Computed values

Ag1 F6 O2 S1 Sb1 (#14), (010) slab, terminated by O (out of SO), with F, F, O, S (out of SO) and 2 F beneath by r²SCAN -> tensile surface stress averaged over directions 0.3 N/m
CuWO4 (P-1), (221) surface, ending in 2 O over CuO, from the bulk band edges by HSE06 -> electron affinity 4.77 eV
SrZnO2 (strontium zinc oxide) (#62), Dy atom occupying a Sr lattice site (Dy_Sr) by HSE06 (remark: 4f levels left out) -> transition level above valence band (+1/0) 3.80 eV, transition level below conduction band (+1/0) 0.03 eV
monoclinic zirconia (#14), Hf–F defect pair (Hf_Zr–F_O) by HSE06 -> binding energy (positive if they attract) (F_O(+1) + Hf_Zr(0) → F_O–Hf_Zr(+1)) 0.00 eV, binding energy (positive if they attract) (F_O(0) + Hf_Zr(0) → F_O–Hf_Zr(0)) -0.02 eV
Sr3MgPtO6 (R-3c), Li on Sr's site by r²SCAN with HSE06 band edges (remark: further charges may be stable) -> unpaired electrons (charge 0) 1, unpaired electrons (charge -1) 0.00
As2 B1 K3 (#15), B on the As site (B_As) by HSE06 -> transition level above valence band (0/-1) 1.52 eV, transition level below conduction band (0/-1) 0.58 eV
BaP8 (P-1), Se on P's site, site 2i at 0.1 0.38 0.67 by r²SCAN with HSE06 band edges -> emission width at 300 K (hole capture at charge 0) 0.36 eV
Ba2DyNbO6 (Fm-3m), (111) surface, ending in half a plane of Dy over BaO3, from the bulk band edges by r²SCAN (remark: 4f levels left out) -> ionization energy 3.20 eV